Computed values

Calculations on a 2D sheet of antimony(III) sulfide (Sb₂S₃) with GGA-PBEsol yield an ionization energy of 5.37 eV.
With HSE06@PBE, we obtain for a 2D sheet of antimony tritelluride (Sb₂Te₃) (in-plane uniaxial ε = +2%, ⊥ shortest lattice translation) an ionization energy of 4.95 eV.
With PBE+D3, we obtain for a 2D sheet of stannous oxide (SnO) (biaxially strained in plane by +0.8%) an ionization energy of 5.36 eV.
Calculations on a sheet of Sb2SeS2 with GGA-PBE yield an ionization energy of 5.46 eV.
Calculations on a 2D sheet of indium monosulfide (InS) with SCAN yield an ionization energy of 5.99 eV.
With r²SCAN, we obtain for a sheet of MgIn2Se4 an ionization energy of 5.57 eV.
With GGA-PBE, we obtain for a 2D sheet of Ga₂SbAsSe₃Te₃ (remark: doubtful) an ionization energy of 5.28 eV.
Calculations on a sheet of BAs with r2SCAN+rVV10 yield an ionization energy of 5.10 eV.
Calculations on a 2D sheet of Sb₂SeTe₂ with HSE06@PBE (remark: doubtful) yield an ionization energy of 4.97 eV.
With LDA, we obtain for a 2D sheet of Hf₃Se₅Te an ionization energy of 5.54 eV.
Calculations on a 2D sheet of GST124 (GeSb₂Te₄) with GGA-PBE (remark: doubtful) yield an ionization energy of 4.58 eV.
With r²SCAN, we obtain for a 2D sheet of germanium monoselenide (GeSe) (biaxially strained in plane by +1.5%) an ionization energy of 4.56 eV.
Calculations on a 2D sheet of gallium(II) sulfide (GaS) (in-plane uniaxial ε = +3%, ⊥ shortest lattice translation) with GGA-PBE yield an ionization energy of 6.20 eV.
With BLYP, we obtain for a sheet of BiTeI (+1% biaxial strain in its plane) (remark: doubtful) an ionization energy of 5.89 eV.
With PW91, we obtain for a 2D sheet of potassium iodide (KI) an ionization energy of 5.86 eV.
With GGA-PBE, we obtain for a 2D sheet of Mo₂SeS₃ (uniaxial strain ε_xx = +2.4%, x ∥ shortest lattice vector) (remark: doubtful) an ionization energy of 5.52 eV.
Calculations on a sheet of WMoSe2Te2 with GGA-PBE yield an ionization energy of 4.90 eV.
With HSEsol, we obtain for a sheet of WMoSe4 (remark: doubtful: the step to a band edge, which was taken from another method's bands, may not hold here) an ionization energy of 5.45 eV.
With GGA-PBEsol, we obtain for a 2D sheet of yttrium sesquiselenide (Y₂Se₃) (same cell size and shape as Bi₂Se₃) an ionization energy of 6.64 eV.
Calculations on a 2D sheet of NiSbS₃ with GGA-PBE yield an ionization energy of 4.92 eV.
With HSE, we obtain for a 2D sheet of V₂MoO₈ (uniaxial strain ε_xx = +1%, x ∥ shortest lattice vector) (remark: doubtful) an ionization energy of 9.38 eV.
With BLYP+SOC, we obtain for a 2D sheet of PbSn₃O₄ (remark: doubtful) an ionization energy of 5.10 eV.
With PBEsol+D3, we obtain for a 2D sheet of PbHgSe₂ (biaxially strained in plane by +1.5%) an ionization energy of 6.02 eV.
Calculations on a 2D sheet of Hf₄ZrSe₁₀ (biaxially strained in plane by +4.8%) with LDA yield an ionization energy of 6.18 eV.
Calculations on a 2D sheet of germanium monotelluride (GeTe) with r²SCAN yield an ionization energy of 4.33 eV.
Calculations on a 2D sheet of InGa₅Te₆ (biaxially strained in plane by +1.2%) with r²SCAN yield an ionization energy of 5.35 eV.
Calculations on a 2D sheet of ScSbSeTe₂ (uniaxial strain ε_xx = -1%, x ∥ shortest lattice vector) with RPBE (remark: doubtful: the k-points may have missed a band edge, or a crossing of bands) yield an ionization energy of 5.63 eV.
Calculations on a 2D sheet of SnSSe with LDA (remark: doubtful) yield an ionization energy of 6.53 eV.
With LDA, we obtain for a 2D sheet of Ge₂SSe (remark: doubtful) an ionization energy of 4.87 eV.
With GGA-PBE, we obtain for a sheet of Sn2Ge2Se5S3 (-1.2% biaxial strain in its plane) (remark: doubtful) an ionization energy of 5.72 eV.
With PBE0@PBE, we obtain for a 2D sheet of gallium(II) selenide (GaSe) an ionization energy of 6.61 eV.
With GGA-PBEsol, we obtain for a 2D sheet of PtSSe (biaxially strained in plane by -1%) (remark: doubtful) an ionization energy of 6.33 eV.